compound	symmetry	functional	result	measured
monoclinic Li22Cu4O13	C2/m, monoclinic	r2SCAN	density 3.01 g cm⁻³; energy relative to competing phases 33 meV/atom	-
rhombohedral Ni6O5(OH)2	R-3m, rhombohedral	r²SCAN+U+rVV10	density 6.07 g cm⁻³; energy relative to competing phases 12 meV/atom	-
calcium ferrite-type NaV2O4	-	r2SCAN	density 4.50 g cm⁻³; energy relative to competing phases -20 meV/atom; cohesive energy of the solid 5.68 eV per atom; electronic density of states at the Fermi level N(E_F) 0.30 per eV per atom	-
cubic MnAl3	Pm-3m, cubic	r2SCAN	density 3.81 g cm⁻³; energy relative to competing phases 30 meV/atom; cohesive energy of the solid 3.69 eV per atom; electronic density of states at the Fermi level N(E_F) 0.41 per eV per atom	MnAl3 (phase not stated): density = 3.896 g/cm³ (X-ray)